DFT results

Formula; Symmetry; Case; Theory; Remark; Result
tetragonal ZrCo4P2; #136; -; PET-OMat-S (machine-learned potential); -; B0 211 GPa
Pt3Ag7; -; (110) slab, ≈9-Å-thick layer, film plane {111} in the underlying cubic frame; DFT (LDA); -; mean density of states in a window of roughly ±0.2 eV centred on EF 0.534 states/eV per atom
monazite-type CaSO4; P21/c; V substituting for S, 1 in 4; DFT-r2SCAN; -; substitution energy E_sub -0.8 eV
tetragonal Zr2AsN; #123; -; rev-vdW-DF2; -; "mean density of states in a window of roughly ±0.2 eV centred on EF 0.445 states/eV per atom; mean Fermi speed 7.243 10⁵ m/s"
monoclinic Au4Cu5Zn(010) surface; #12; 7.7-Å-thick slab; r2SCAN+SOC; -; E_vac − EF 4.7 eV
cubic ScNi4Zn; #216; neutral Zn-on-Ni antisite defect (ZnNi), periodic cell with 24 atoms; DFT-HSE06; -; mean density of states in a window of roughly ±0.4 eV centred on EF 0.393 states/eV per atom
monoclinic Mg2PdAu6(010) surface; #12; 3.9-Å-thick slab; DFT-r2SCAN; -; mean density of states in a window of roughly ±0.2 eV centred on EF 0.361 states/eV per atom
monoclinic K2HOCl(010) surface; #11; 8.3-Å-thick slab; HISS; -; valence band maximum below the vacuum level 6.6 eV
triclinic Pb2CdO2BrCl; #2; -; r2SCAN+rVV10; -; mean interatomic distance between bromine and its 2 nearest neighbouring atoms 2.867 Å
In2AlNAs2; P3m1; (11-20) surface, 5.9 Å film; DFT-HSE06; -; valence band maximum below the vacuum level 5.4 eV
RbMgCrBr6; P312; (11-20) surface, 13.3 Å film; optPBE-vdW; -; maximum local spin moment 2.909 μ_B
monoclinic Rb2Na3Br5; #12; -; BEEF-vdW; doubtful: it includes the strain energy of another functional's geometry; heat of formation -1.8 eV/atom
NdIrP; I41md; -; DFT-PBEsol; -; "mean density of states in a window of roughly ±0.2 eV centred on EF 2.099 states/eV per atom; spin polarization around the Fermi energy 73.70 %; maximum local spin moment 3.115 μ_B"
cubic V2MoIr; #225; Pt-on-Ir substitution (Pt(Ir)), on 1 of 8 sublattice sites; DFT-HSE06; -; substitution energy E_sub 0.6 eV
C40 TaSi2; #181; Au-on-Ta substitution (AuTa), 11.1% Au-doped; DFT-r2SCAN; -; mean density of states in a window of roughly ±0.4 eV centred on EF 0.285 states/eV per atom
tetragonal Pb5MgTeSe3S2; #107; -; N12; doubtful: it includes the strain energy of another functional's geometry; ΔH_mix relative to Pb5MgSe3S3 (P4/mmm) and Pb5MgTe3Se3 (P4/mmm) 9.539 meV/atom